Calculated properties

According to the study of doping limits (r2SCAN+rVV10, against HSE06's band edges), GeSi8 in P21 has an E$_F$ − E$_V$ at the p-type doping limit of -0.55 eV and a depth of the n-type pinning level below the bottom of the conduction band of -0.90 eV. According to r²SCAN, the (112) surface of Mn5Ga2Si in I4/mmm has a work function of 4.2 eV. According to r²SCAN, N3 Pa1 Sr2 in C2/m has a net magnetic moment μ of 0.0 Bohr magnetons per atom. According to the study of adsorption in HSE06+D4 (starting from r2SCAN's structures), a (10$\bar{1}$)-oriented surface of Al1 Cu1 S6 Zn4 in C2 has a ΔE$_{ads}$(CO) at the HSE06-D4 level of -0.81 eV. According to r²SCAN, Al2 Co1 Si1 Ti2 in Cmcm has a maximum local magnetic moment of 0.96 Bohr magnetons, a μ_0M_s of 0.35 T, a magnitude of the spin polarization at the Fermi level of 4 % and an energetic preference for ferromagnetism over the lowest-lying alternative ordering of 31 meV per magnetic atom. According to r²SCAN, As13 Ga1 Re6 in R3m has an atomic volume of 17 Å^3/atom. At the r²SCAN level, Ag3 Sr6 Te8 in R$\bar{3}$m shows an atomic volume of 35 Å^3/atom. According to r²SCAN, As1 S3 Y3 in I4$_1$32 has an atomic volume of 26 Å^3/atom. According to r²SCAN, NaV2O5 in C2/m has a net magnetic moment μ of 0.0 Bohr magnetons per atom. According to r²SCAN, I1 Na2 Nb1 O7 in Imma has a net magnetic moment μ of 0.0 Bohr magnetons per atom. At the r²SCAN level, a (001)-oriented surface of Ca2 Ga1 Lu3 O12 Si2 in I4$_1$/acd shows a surface formation energy of 1.6 J/m². According to HSE, F2 La1 O4 Sr1 Ta1 in P$\bar{1}$ has a calculated direct band gap of 6.07 eV. According to r2SCAN+rVV10, F1 Ge1 Li1 O2 in P2$_1$/m has a ΔE$_f$ of -2.4 eV atom⁻¹. According to r²SCAN, CoMnS2 in I-42d has a modulus of rigidity of 25 GPa and a Young's modulus (Y) of 67 GPa. At the r²SCAN level, Hf7 N6 O6 Yb1 in Pa$\bar{3}$ shows a net magnetic moment μ of 0.0 Bohr magnetons per atom. At the r2SCAN+rVV10 level, Mn1 N2 O6 in Pa$\bar{3}$ shows a net magnetic moment μ of 0.0 Bohr magnetons per atom.